Simulation summary

TiTaAl4 in Amm2, (010) surface, 5.9 Å film by DFT (PBEsol) → E_vac − EF 4.08 eV
orthorhombic N3 Nb1 Ti2 in Immm, #71, (0 1 0) face, slab thickness = 8.6 Å by RPBE → E_vac − EF 2.68 eV
rhombohedral indium metal (In) in R-3m, #166, (10-10) face, slab thickness = 9.3 Å by WC → E_vac − EF 3.93 eV [measured: In (I4/mmm): work function = 4.1 eV]
orthorhombic N5 Ti4 V1 in Immm, #71, (0 0 1) face, slab thickness = 22.2 Å by DFT (PBEsol) → E_vac − EF 3.26 eV
trigonal Mo2 Nb1 in P-3m1, #164, (0001) face, slab thickness = 8.4 Å by DFT (PBE) → E_vac − EF 3.97 eV
Sb2S3, I substituting for S (6-fold site) in a sheet, under -0.5% of biaxial strain in its plane, 16.7% I by DFT-LDA (remark: doubtful) → E_vac − EF 5.31 eV
WC-type tantalum(IV) carbide, (11-20) face, slab thickness = 10.6 Å by DFT (PBEsol) → E_vac − EF 4.12 eV [measured: TaC (Fm-3m): work function = 3.8 eV]
VB, (110) film, about 8 Å thick, with Ta for the outermost V by WC → E_vac − EF 4.40 eV
tetragonal selenium monosulfide (SeS) in P4/mmm, #123, (0 0 1) face, slab thickness = 13.7 Å by r2SCAN meta-GGA → E_vac − EF 5.24 eV
alpha-NiS in P63/mmc, (11-20) surface, 8.5 Å film by r2SCAN+rVV10 → E_vac − EF 5.16 eV
orthorhombic molybdenum tetraboride (MoB4) in Immm, #71, (1 1 0) face, slab thickness = 5.1 Å by rev-vdW-DF2 → E_vac − EF 5.13 eV
monoclinic C2 Ge1 Si2 Sn1 in Cm, #8, (0 1 0) face, slab thickness = 5.2 Å by DFT (PBEsol) → E_vac − EF 5.01 eV
cubic Li1 Mg1 Sn1 in F-43m, #216, (1 1 0) face, slab thickness = 9.0 Å by r2SCAN+D3(BJ) → E_vac − EF 3.92 eV
orthorhombic Ag3 Sb1 in Pmmn, #59, (1 0 0) face, slab thickness = 4.8 Å by DFT (PBE) → E_vac − EF 4.30 eV
L12 AuCu3 in Pm-3m, (111) surface, 8.6 Å film by MS2 → E_vac − EF 5.00 eV
Cu3Au-type VIr3, (1 1 1) face, slab thickness = 8.8 Å by DFT (PBE) → E_vac − EF 5.15 eV